DFT results

Compound, System, Theory, Remark, Result
amorphous phase of In-Ga-Zn-O with 3:1:1 cation stoichiometry, "O atom (bonded to 2 In and 1 Zn; 2.73 Å from the defect) at an O vacancy holding two H (charge 0; as two H on metals; the missing O was bonded to 2 In and 2 Zn; nearest metals Zn at 1.9 Å, In at 2.2 Å, Zn at 2.5 Å, In at 2.5 Å and Zn at 3.0 Å)", r²SCAN, "such values missed their lab check; a learned potential made the glass; the sign means little, as η is near 1", ¹⁷O quadrupole coupling constant (C_Q) 3.03 MHz; asymmetry parameter of the nuclear quadrupole interaction 0.93
amorphous form of In2O3, "O atom (bonded to 3 In; 3.95 Å from the defect) (the lower in coupling of 2 such) at interstitial H (charge +1; as a hydroxyl; nearest metals In at 2.6 Å, In at 2.6 Å, In at 2.7 Å, In at 3.1 Å and In at 3.3 Å)", r²SCAN, "such values missed their lab check; a learned potential made the glass; the sign means little, as η is near 1", ¹⁷O quadrupole coupling constant (C_Q) -2.91 MHz; asymmetry parameter of the nuclear quadrupole interaction 0.97
amorphous form of InGaZnO4, "O atom (bonded to 2 In, 1 Ga and 1 Zn; 2.74 Å from the defect) at interstitial H (charge +1; as a hydroxyl; nearest metals Ga at 2.5 Å, In at 2.7 Å, In at 2.8 Å, Ga at 3.1 Å and In at 3.1 Å)", HSE06 on r2SCAN geometries, such values missed their lab check; a learned potential made the glass, ¹⁷O quadrupole coupling constant (C_Q) 2.16 MHz
In-Zn-O in the amorphous phase (In:Zn at. ratio 1:3), "O atom (bonded to 3 Zn at 1.85 to 1.94 Å), no defects, quench #4", r2SCAN with semicore states, "such values missed their lab check; a learned potential made the glass; the sign means little, as η is near 1", ¹⁷O quadrupole coupling constant (C_Q) 2.16 MHz
Ga-Zn-O in the amorphous phase (Ga:Zn at. ratio 1:2), "O atom (neighbours Ga at 1.86 Å (which has 4 O), Ga at 1.88 Å (4 O), Zn at 2.11 Å (4 O); 2.46 Å from the defect) at interstitial H (charge -1; as H on metal; nearest metals Zn at 1.6 Å, Zn at 1.8 Å, Ga at 2.8 Å, Ga at 2.9 Å and Ga at 3.1 Å)", r²SCAN, such values missed their lab check; a learned potential made the glass; usually not the lowest form at this charge, ¹⁷O quadrupole coupling constant (C_Q) 6.37 MHz; asymmetry parameter of the nuclear quadrupole interaction 0.63
amorphous phase of In-Ga-Zn-O with 1:1:2 cation stoichiometry, "O atom (bonded to 2 In and 2 Zn; 3.85 Å from the defect) at an O vacancy holding two H (charge 0; as two H on metals; the missing O was bonded to 1 In and 3 Zn; nearest metals Zn at 1.8 Å, In at 2.1 Å, Zn at 2.1 Å, Zn at 2.6 Å and Zn at 3.5 Å)", LAK on r2SCAN geometries, such values missed their lab check; a learned potential made the glass, ¹⁷O quadrupole coupling constant (C_Q) -1.94 MHz
amorphous phase of In-Ga-Zn-O with 5:1:3 cation stoichiometry, "O atom (bonded to 2 In and 2 Ga at 1.86 to 2.20 Å), no defects, quench #3", r2SCAN with semicore states, "such values missed their lab check; a learned potential made the glass; the sign means little, as η is near 1", ¹⁷O quadrupole coupling constant (C_Q) 2.42 MHz
amorphous In-Ga-Zn oxide (In:Ga:Zn = 2:2:1), "O atom (bonded to 2 In and 1 Ga at 1.85 to 2.19 Å), defect-free, quenched sample 1", r2SCAN with semicore states, such values missed their lab check; a learned potential made the glass, ¹⁷O quadrupole coupling constant (C_Q) 3.47 MHz
amorphous phase of In-Ga-Zn-O with 2:1:1 cation stoichiometry, "O atom (bonded to 2 In, 1 Ga and 1 Zn at 1.94 to 2.35 Å), no defects, quench #5", r2SCAN with semicore states, such values missed their lab check; a learned potential made the glass, ¹⁷O quadrupole coupling constant (C_Q) -3.97 MHz
In-Ga-O in the amorphous phase (In:Ga at. ratio 2:1), "O atom (bonded to 4 In; to 3 In without the defect; 3.80 Å from the defect) at an O vacancy holding one H (charge -1; as H on metal; the missing O was bonded to 3 In and 1 Ga; nearest metals In at 1.7 Å, Ga at 2.2 Å, In at 2.2 Å, Ga at 2.5 Å and Ga at 3.5 Å)", r²SCAN, "such values missed their lab check; a learned potential made the glass; metals trap two of the electrons, and in HSE06 such forms are almost never as stable as charge +1", ¹⁷O quadrupole coupling constant (C_Q) 3.22 MHz; asymmetry parameter of the nuclear quadrupole interaction 0.75
amorphous In-Ga oxide (In:Ga = 1:1), "O atom (bonded to 4 In and 1 Ga at 2.19 to 2.36 Å), defect-free, quenched sample 3", LAK on r2SCAN geometries, such values missed their lab check; a learned potential made the glass, ¹⁷O quadrupole coupling constant (C_Q) -1.75 MHz
amorphous form of Ga2O3, "O atom (bonded to 3 Ga; 2.66 Å from the defect) at an O vacancy (charge 0; the missing O was bonded to 3 Ga; nearest metals Ga at 1.5 Å, Ga at 1.7 Å, Ga at 2.0 Å, Ga at 2.8 Å and Ga at 3.1 Å)", LAK on r2SCAN geometries, such values missed their lab check; a learned potential made the glass, ¹⁷O quadrupole coupling constant (C_Q) 5.23 MHz
In-Zn-O in the amorphous phase (In:Zn at. ratio 2:1), "O atom (bonded to 2 In and 1 Zn; to 3 In and 1 Zn without the defect; 3.61 Å from the defect) at interstitial H (charge +1; as a hydroxyl; nearest metals Zn at 2.4 Å, In at 2.7 Å, In at 2.7 Å, Zn at 2.8 Å and In at 2.9 Å)", HSE06 on r2SCAN geometries, such values missed their lab check; a learned potential made the glass; includes a lasting rearrangement of the glass, ¹⁷O quadrupole coupling constant (C_Q) -2.75 MHz
amorphous phase of In-Ga-Zn-O with 1:3:6 cation stoichiometry, "O atom (bonded to 1 In, 1 Ga and 1 Zn; 3.21 Å from the defect) at an O vacancy holding one H (charge +1; as H on metal; the missing O was bonded to 1 In, 2 Ga and 1 Zn; nearest metals Ga at 1.8 Å, Zn at 1.9 Å, In at 2.6 Å, Ga at 2.9 Å and Ga at 3.3 Å)", r²SCAN, such values missed their lab check; a learned potential made the glass; includes a lasting rearrangement of the glass, ¹⁷O quadrupole coupling constant (C_Q) 6.11 MHz; asymmetry parameter of the nuclear quadrupole interaction 0.18
amorphous In-Ga-Zn oxide (In:Ga:Zn = 10:1:1), "O atom (bonded to 3 In and 1 Ga at 1.95 to 2.42 Å), defect-free, quenched sample 2", LAK on r2SCAN geometries, such values missed their lab check; a learned potential made the glass, ¹⁷O quadrupole coupling constant (C_Q) -1.83 MHz
amorphous phase of In-Ga-Zn-O with 1:2:1 cation stoichiometry, "O atom (of a hydroxyl; neighbours Zn at 1.92 Å (which has 4 O), Zn at 1.99 Å (5 O); H at 0.964 Å; 0.96 Å from the defect) at interstitial H (charge +1; as a hydroxyl; nearest metals Zn at 2.4 Å, Zn at 2.5 Å, Zn at 2.7 Å, Ga at 3.1 Å and Ga at 3.1 Å)", LAK on r2SCAN geometries, "such values missed their lab check; a learned potential made the glass; the sign means little, as η is near 1", ¹⁷O quadrupole coupling constant (C_Q) 7.33 MHz; asymmetry parameter of the nuclear quadrupole interaction 0.95
amorphous phase of In-Ga-Zn-O with 2:3:1 cation stoichiometry, "O atom (bonded to 1 In, 2 Ga and 1 Zn; 3.72 Å from the defect) at interstitial H (charge -1; as H on metal; nearest metals Ga at 1.5 Å, Ga at 1.9 Å, Ga at 3.1 Å, Ga at 3.6 Å and In at 3.8 Å)", LAK on r2SCAN geometries, such values missed their lab check; a learned potential made the glass; usually not the lowest form at this charge; includes a lasting rearrangement of the glass, ¹⁷O quadrupole coupling constant (C_Q) 3.18 MHz
amorphous In-Ga-Zn oxide (In:Ga:Zn = 2:1:2), "O atom (bonded to 1 In, 1 Ga and 1 Zn; 2.66 Å from the defect) at interstitial H (charge -1; as a hydroxyl; nearest metals Ga at 2.5 Å, Ga at 2.6 Å, Zn at 2.7 Å, Zn at 2.7 Å and Zn at 3.0 Å)", LAK on r2SCAN geometries, "such values missed their lab check; a learned potential made the glass; it may ionize in a larger cell; metals trap two of the electrons, and in HSE06 such forms are almost never as stable as charge +1; includes a lasting rearrangement of the glass", ¹⁷O quadrupole coupling constant (C_Q) 4.11 MHz
In-Ga-O in the amorphous phase (In:Ga at. ratio 1:2), "O atom (bonded to 2 In and 1 Ga; to 2 In and 2 Ga without the defect; 1.59 Å from the defect) at interstitial H (charge +1; as a hydroxyl; nearest metals Ga at 2.4 Å, Ga at 2.5 Å, In at 2.6 Å, In at 2.9 Å and In at 3.1 Å)", LAK on r2SCAN geometries, "such values missed their lab check; a learned potential made the glass; the sign means little, as η is near 1", ¹⁷O quadrupole coupling constant (C_Q) -3.40 MHz
In-Ga-O in the amorphous phase (In:Ga at. ratio 1:5), "O atom (bonded to 1 In and 2 Ga; 2.83 Å from the defect) at an O vacancy holding one H (charge +1; as H on metal; the missing O was bonded to 3 Ga; nearest metals Ga at 1.8 Å, Ga at 1.8 Å, Ga at 2.2 Å, Ga at 3.5 Å and Ga at 3.9 Å)", r²SCAN, such values missed their lab check; a learned potential made the glass, ¹⁷O quadrupole coupling constant (C_Q) 5.01 MHz; asymmetry parameter of the nuclear quadrupole interaction 0.43
amorphous phase of In-Ga-Zn-O with 4:2:3 cation stoichiometry, "O atom (bonded to 2 In and 2 Zn; 3.57 Å from the defect) at an O vacancy holding one H (charge -1; as H on metal; the missing O was bonded to 1 In, 1 Ga and 2 Zn; nearest metals In at 1.4 Å, In at 2.1 Å, In at 2.1 Å, Zn at 3.0 Å and Ga at 3.4 Å)", HSE06 on r2SCAN geometries, "such values missed their lab check; a learned potential made the glass; metals trap two of the electrons, and in HSE06 such forms are almost never as stable as charge +1", ¹⁷O quadrupole coupling constant (C_Q) -3.41 MHz
amorphous phase of In-Ga-Zn-O with 1:3:2 cation stoichiometry, "O atom (bonded to 1 Ga and 2 Zn; 2.67 Å from the defect) at an O vacancy holding one H (charge +1; as H on metal; the missing O was bonded to 1 In and 3 Ga; nearest metals Ga at 1.6 Å, Ga at 2.3 Å, In at 2.4 Å, Ga at 2.5 Å and Ga at 3.1 Å)", HSE06 on r2SCAN geometries, "such values missed their lab check; a learned potential made the glass; the sign means little, as η is near 1", ¹⁷O quadrupole coupling constant (C_Q) -4.31 MHz